Computed values

Fe4Co3Ni (P4/mmm) (+1.5% uniaxial strain along [110], other dimensions held) was studied in EAM (force field), where its E_strain equals 1.585 meV per atom and its σ (uniaxial, tension positive) equals 2.949 GPa.
Within PET-MAD-S 1.6 (machine-learned potential), Au3In2 (P-3m1) (+2.4% biaxial strain in the (0001) plane, other dimensions held) is found to have an E_strain of 13.26 meV per atom and an average in-plane stress (tensile positive) of 3.911 GPa.
monoclinic Sn2Ba3As4 (P21/c) (+3.6% uniaxial deformation along [001], cell otherwise fixed) was studied in DFT-LDA (remark: doubtful), where its E_strain equals 8.757 meV per atom.
monoclinic ordered Ge0.5Si0.5O2 (P21) ((001) in-plane biaxial strain of -1%) was studied in rVV10 (remark: doubtful: it includes the strain energy of another functional's geometry), where its E_strain equals -1.097 meV per atom.
hexagonal sodium scandium tetrafluoride (P-6) ((11-20) in-plane biaxial strain of +2%) was studied in PET-OMat-S (machine-learned potential), where its E_strain equals 3.419 meV per atom and its average in-plane stress (tensile positive) equals 2.438 GPa.
Within rigid-ion Morse (force field), GeSi2O6 (C222) (-1% uniaxial strain along [001]) is found to have an E_strain of 0.404 meV per atom and a σ (uniaxial, tension positive) of -0.849 GPa.
rhombohedral AlInO3 (R32) ((10-10) in-plane biaxial strain of -1%) was studied in DFT (PBEsol), where its E_strain equals 2.397 meV per atom and its average in-plane stress (tensile positive) equals -3.332 GPa.
AlB7N8 (Cmm2) (-3% uniaxial strain along [001]) was studied in PET-OMat-S+D3(BJ) (machine-learned potential), where its E_strain equals 18.31 meV per atom and its σ (uniaxial, tension positive) equals -20.96 GPa.
half-Heusler titanium cobalt antimonide (F-43m) (-1.2% strain applied along the [110] axis) was studied in LAK, where its E_strain equals 1.630 meV per atom and its σ (uniaxial, tension positive) equals -2.500 GPa.
Within PET-OMat-S (machine-learned potential), tetragonal ordered W0.5Mo0.5O3 (P4mm) ((001) in-plane biaxial strain of +2.4%) is found to have an E_strain of 21.42 meV per atom and an average in-plane stress (tensile positive) of 10.05 GPa.
Within SevenNet-0 (machine-learned potential), monoclinic SnAl2Ga2O8 (C2/m) ((001) in-plane biaxial strain of +2%) is found to have an E_strain of 8.092 meV per atom and an average in-plane stress (tensile positive) of 5.667 GPa.
MgZn3O4 (Pmm2) (+1.6% uniaxial strain along [100], other dimensions held) was studied in PBE+U, where its E_strain equals 1.738 meV per atom and its σ (uniaxial, tension positive) equals 3.424 GPa.
Within PET-MAD-S 1.6+D3(BJ) (machine-learned potential), tetragonal ordered BaHf0.5Zr0.5O3 (P4/mmm) (+2.25% strain applied along the [001] axis) is found to have an E_strain of 6.420 meV per atom and a σ (uniaxial, tension positive) of 6.017 GPa.
Within GFN1-xTB (tight binding), orthorhombic ordered MoS1.5Se0.5 (Imm2) ((001) in-plane biaxial strain of -1.5%) (remark: doubtful: it relaxed to a cell whose proportions differ from the given one's by over 8%) is found to have an E_strain of 3.086 meV per atom and an average in-plane stress (tensile positive) of -1.865 GPa.
monoclinic PdCo8Fe3 (P2/m) (+2% (010) biaxial strain, out-of-plane dimension fixed) was studied in EAM (force field), where its E_strain equals 9.179 meV per atom and its average in-plane stress (tensile positive) equals 6.061 GPa.
21R-SiC (R3m) (+1.5% uniaxial strain along [1-100], other dimensions held) was studied in PET-MAD-S 1.6 (machine-learned potential), where its E_strain equals 3.264 meV per atom and its σ (uniaxial, tension positive) equals 6.660 GPa.